Within ωB97M-V/SMD//B3LYP-D4, the first intermediate in the aqueous cleavage of the Si-Si bond of Si(OH)3-Si(SiH3)2GeH3 (a cluster model of SiGe) by F⁻ (3 further explicit waters, etchant at 1 mol/L, associative path; at this point: adduct) is found to have a Si(central)–Si(leaving) Wiberg index of 0.81, an IAO charge on the central Si atom of 1.61 e, an IAO-derived partial atomic charge on the Si being displaced of -0.23 e and a bond order (Wiberg) of the new Si–F linkage of 0.44. An O atom (in C5O5W; bonded to C; one of 3 alike) of the adsorbed product of the step W(CO)6 → W(CO)5* + CO* on adsorbate-free Ru(0001) (coverage 0.99 per nm²) was studied in RPBE ΔSCF on r2SCAN+rVV10 geometries (remark: its lab check passed, but had no case like this; the product may have lower forms; a charge-transfer final state, so the main line may lie higher), where its BE(O 1s) relative to the Fermi edge with single-line experimental calibration equals 532.41 eV. Within BEEF-vdW on rescaled rev-vdW-DF2 geometries, one Rh atom filling a single Si vacancy in the top atomic layer of the Si-terminated (011) facet of PtSi (axes b < a < c, Rh relaxes off the site) (remark: the same calculation in rev-vdW-DF2 missed its lab check on pure metals) is found to have an E_sub (Rh replacing Si, solid Rh and Si as references) of 1.07 eV and a segregation energy relative to the equivalent site 5.1 Å below the surface (negative if this site is favored) of -0.35 eV. one adsorbed In atom on an Zr(0001) substrate was studied in transition-state theory on r2SCAN+rVV10 with PBEsol's prefactor (remark: this method missed its lab check on barriers; the slab's magnetism may be an artefact; only a scale, as the barrier is under 3 kT), where its single-path hopping rate in the most favourable direction at 250 °C equals 1.5e+11 s⁻¹ and its single-path hopping rate in the most favourable direction at 400 °C equals 2.6e+11 s⁻¹. Within harmonic transition-state theory on r2SCAN+rVV10//rev-vdW-DF2, the elementary step cyclo[C(CH₂CH₃)CH₂CH₂CH₂CH₂]* → cyclo[C(CH₂CH₃)CH₂CH₂CH₂CH]* + H* on the Ir(100) surface (remark: the same calculation in rev-vdW-DF2 missed its lab check on barriers) is found to have a log10 k_f(200 °C) in s⁻¹ of 11.7, a log10 k_f(300 °C) in s⁻¹ of 11.9, a log10 k_f(400 °C) in s⁻¹ of 12.1 and a log10 of the reverse rate constant in s⁻¹ at 300 °C, per site at unit coverages of 3.7. A pair made of a Ca-on-Hf substitution and a Si-on-Hf substitution in monoclinic hafnia (charge -1, spin 1/2, about C1 symmetry, nucleus: Si with 5 O at 1.67 to 1.84 Å, part of the defect, 1.73 Å from the atom with the most spin) was studied in r2SCAN on HSE06 geometries (remark: this charge is never the stable one), where its atomic spin population (Voronoi partitioning) equals -0.004 electrons. Within RPBE on r2SCAN geometries, Ir diffusing by the vacancy mechanism in ditungsten carbide (P3̄1m) (on W's site, paired with a vacancy of W) (remark: not checked against measurements) is found to have a vacancy–solute binding energy, positive for attraction of 0.43 eV. the (336̄5) twin boundary in TaN of WC structure type was studied in RPBE (remark: not checked against measurements; a lower structure may exist; the cut leaves faces that lie above the crystal's plain ones), where its work of separation equals 3.02 J/m2. Within GGA-PBEsol, P21/c HfO₂ with 6.25% of the cations replaced by Lu, charge-balanced by O vacancies at 1.56% site concentration (clamped to the polar phase's (001) plane at -2% biaxial strain, in its own lowest orientation, one quasi-random Hf30Lu2O63 cell) (remark: not checked against measurements) is found to have a relative energy with respect to the ferroelectric Pca2_1 film of -41.9 meV per formula unit. Zn migration by the interstitial mechanism in zinc-blende GaAs (F-43m) (path: the lowest for long-range travel, charge 0) was studied in HSE, where its activation energy for migration equals 1.32 eV. Within HSE06 on r2SCAN geometries, an In atom (bonded to 6 O; 3.39 Å from the defect) at interstitial H (charge -1; as H on metal; nearest metals In at 1.8 Å, In at 1.9 Å, In at 2.1 Å, Zn at 3.1 Å and In at 3.4 Å) in amorphous In-Zn-O with In:Zn = 5:1 (remark: such values missed their lab check, which had only other elements; a learned potential made the glass; the structure isn't a minimum in HSE06; usually not the lowest form at this charge) is found to have an indium-115 quadrupolar coupling C_Q of 185 MHz. A Ca-on-Ba substitution in tetragonal BTO was studied in DD-RSH-CAM (remark: the perfect host is probably unstable at 0 K), where its nearest-neighbour distance d_NN of Ca (neighbour: O), charge +2 equals 2.40 Å, its off-center displacement of Ca (charge state +2) equals 0.43 Å, its nearest-neighbour distance d_NN of Ca (neighbour: O), charge 0 equals 2.41 Å and its off-center displacement of Ca (charge state 0) equals 0.43 Å. A pair made of an Al-on-B substitution and a B antisite on the N site in h-boron nitride (P6₃/mmc) (at the measured lattice, charge -1, spin 1/2, about Cs symmetry, nucleus: N with 3 B at 1.42 to 1.53 Å, 2.62 Å from the atom with the most spin, mean of 2 alike) was studied in HSE, where its smallest-magnitude principal value of the ¹⁴N hyperfine tensor equals 5.15 MHz, its intermediate-magnitude principal value of the ¹⁴N hyperfine tensor equals 5.23 MHz, its largest-magnitude principal value of the ¹⁴N hyperfine tensor equals 9.27 MHz and its core polarisation term of the ¹⁴N isotropic HFCC equals -1.08 MHz. Within transition-state theory on ωB97M-V//r2SCAN+rVV10, the reaction O-Sb(NMe2)2* + H2O + H2O → O-Sb(NMe2)(OH)* + HNMe2 + H2O (co-reactant's ligand exchange; following O-H* + Sb(NMe2)3 → O-Sb(NMe2)2* + HNMe2; the grafted Sb is bonded to one O of the surface) on low-cristobalite SiO₂(101) with 4.9 single silanol groups per square nanometre (1.63 nm² cell) (remark: r2SCAN+rVV10 missed its lab check on barriers; the products lie above the transition state) is found to have a log10 of the rate coefficient in s⁻¹ for crossing the barrier out of the adsorbed state at 100 °C of 5.4, a log10 of the rate coefficient in s⁻¹ for crossing the barrier out of the adsorbed state at 200 °C of 6.7, a log10 of the rate coefficient in s⁻¹ for crossing the barrier out of the adsorbed state at 300 °C of 7.5 and a log10 of the rate coefficient in s⁻¹ for crossing the barrier out of the adsorbed state at 400 °C of 8.1. Within PBEsol on HSE06 geometries, a pair made of a F-on-O substitution and a missing Hf atom in zircon-type hafnium silicate (charge 0, spin 1/2, about C1 symmetry, nucleus: O with 1 Si at 1.61 Å and 2 Hf at 2.13 to 2.27 Å, 2.73 Å from the atom with the most spin) (remark: this charge is never the stable one) is found to have an isotropic ¹⁷O hyperfine constant A_iso of -0.27 MHz, an anisotropic ¹⁷O hyperfine coupling constant b (A∥ = a + 2b) of -5.71 MHz and an atomic spin population (Voronoi partitioning) of 0.034 electrons. Within HISS, an O vacancy near the interface of SiO2 on the polar faces of GaN (6.1 Å into the amorphous SiO2 from interface 1, the Ga face, (0001), of GaN against SiO2, total charge 0, reaction: Si-Si + H2 → Si-H + H-Si) (remark: one path at one site in one model; may include a change elsewhere in the stack; not checked against measurements) is found to have an initial-state energy relative to the isolated neutral site and gas-phase H₂ of 0.09 eV, an energy of the transition state with respect to the neutral site plus free H₂ of 2.11 eV and a final-state energy relative to the isolated neutral site and gas-phase H₂ of -1.95 eV.